Calculated properties

According to DD-PBE0 on HSE06 geometries, substitutional Os on the Al site (OsAl) in α-Al₂O₃ [R3̄c, no. 167] (charge +2, spin 3/2, about C3 symmetry, nucleus: Al with 6 O at 1.84 to 1.96 Å, 3.33 Å from the atom with the most spin, mean of 3 alike) has a quadrupole coupling constant C_Q(²⁷Al) of -2.13 MHz and a local spin population from Voronoi analysis of 0.005 electrons. At the PBEsol on HSE06 geometries level, Si on Al's site next to a vacancy of Al in wurtzite AlN [P63mc] (charge +1, spin 3/2, about C1 symmetry, nucleus: Al with 4 N at 1.87 to 1.92 Å, 5.05 Å from the atom with the most spin) (remark: the ground state is unsure) shows a quadrupole coupling constant C_Q(²⁷Al) of -3.29 MHz and a local spin population from Voronoi analysis of 0.002 electrons.